Computed values

compound; space group; case; theory; remark; result
PdAuGe2; Pmn2_1, no. 31; -; PBEsol; -; mean density of states in a window of roughly ±0.2 eV centred on EF 0.387 states/eV per atom
WMoP2Cl2; P-6m2, no. 187; -; LDA; -; mean density of states in a window of roughly ±0.2 eV centred on EF 0.686 states/eV per atom
NbMoSe4; -; 2D form, +0.8% in-plane biaxial strain; PBEsol; -; "mean density of states in a window of roughly ±0.2 eV centred on EF 0.626 states/eV per atom; ΔE vs. the undeformed cell 1.215 meV atom⁻¹; average in-plane stress (tensile positive) 0.919 N/m"
K2AgBiSb2; P-4m2; -; RPBE; doubtful; mean density of states in a window of roughly ±0.2 eV centred on EF 0.162 states/eV per atom